Computed values

r²SCAN run on CsPt4Ge4 [I4/m] finished: shear modulus = 41 GPa, tensile modulus = 109 GPa
r²SCAN run on Zr2RuRh [Fm-3m] finished: cell volume per atom = 17.5 A^3/atom
HSE run on AgTiO(PO4) [Pna21] finished: theoretical minimum vertical gap between the valence and conduction bands = 4.20 eV, theoretical electronic band gap Eg with SOC included = 4.11 eV
r2SCAN with the RPA's correction run on β-HfB2O5, neutral O vacancy defect (VO) finished: oxygen vacancy energy E_vac with the random-phase approximation (RPA) correction = 6.63 eV
the study of doping limits (r2SCAN+rVV10, against HSE06's band edges) run on In2TeSe4 [I4/m] finished: p-type doping limit above the VBM = 0.54 eV, higher of the two doping limits, each measured into the gap from its band edge = 0.54 eV
r2SCAN+U+rVV10 run on V3MoO6 [R3] finished: shear modulus = 60 GPa, tensile modulus = 166 GPa
r²SCAN run on Ba2MgAsP [C2/m] finished: compression modulus = 42 GPa
r²SCAN run on Ni2PdP [Cmcm] finished: ρ_calc = 8.94 g/cm^3, ΔE vs. competing phases = -25 meV/atom, cohesive energy per atom = 4.68 eV per atom, DOS(EF) = 0.41 per eV per atom